DFT results

Within r2SCAN meta-GGA, an O atom (of a hydroxyl; neighbours Zn at 1.97 Å (which has 4 O), In at 2.22 Å (5 O), In at 2.46 Å (3 O); H at 0.975 Å; 0.97 Å from the defect) at interstitial H (charge -1; as a hydroxyl; nearest metals Zn at 2.5 Å, In at 2.5 Å, In at 2.6 Å, Zn at 2.6 Å and In at 3.6 Å) in low-density a-InGaZnO4 (ρ = 5.24 g/cm³) (remark: such values missed their lab check; a learned potential made the glass; metals trap two of the electrons, and in HSE06 such forms are almost never as stable as charge +1; includes a lasting rearrangement of the glass) is found to have a ¹⁷O C_Q of -5.05 MHz and a quadrupole asymmetry parameter η of 0.80.

The complex formed by carbon on the oxygen site and potassium at an interstitial site (C_{O}–K_{i}) in α-quartz silicon(IV) oxide (charge 0, C1 symmetry, local vibrational mode: the 2nd highest of 2, in a phonon gap) was studied in HSE06 at r2SCAN's lattice (remark: its lab check passed, but had no case like this; may lie within the host's longitudinal optical band), where its wave number within the harmonic approximation equals 919 1/cm.

CH3C(CH2)CHC(CH2)CH2 on Ru(10-15) was studied in RPBE//rev-vdW-DF2 (remark: the same calculation in rev-vdW-DF2 missed its lab check), where its ΔE_f [CH4(g)/H2(g) reference] equals 6.39 eV.

Within PBEsol on rescaled r2SCAN geometries (VASP), interstitial Pt at the coherent twin boundary on (111) in elemental silicon (space group Fd-3m, No. 227) (0 charge state, referenced to its preferred site in the bulk) (remark: not checked against measurements) is found to have a segregation energy at a site with 6 silicon neighbours, 1.4 Å from the fault centre of -0.195 eV.

Copper on the hafnium site (CuHf) in monoclinic hafnium(IV) oxide (space group P2_1/c, No. 14) (spin-polarized, total moment 2 μB at charge state -1 and 1 μB at charge state -2, not the lowest-energy structure but a metastable one at charge state -1) was studied in DD-r2SCAN, where its transition level ε(−/2−) measured from the VBM equals 1.78 eV and its transition level ε(−/2−) measured down from the CBM equals 4.80 eV.

An ordered monolayer of the thiol C12H26S (R-SH → RS* + ½ H2, R = dodecyl) on clean Mo(110) single-crystal surface (areal density 3.58 nm⁻², 1-molecule supercell) was studied in BEEF-vdW on rev-vdW-DF2 geometries (remark: this kind of calculation missed its lab check; such changes were mostly too negative), where its work function shift ΔΦ on coating equals -1.46 eV.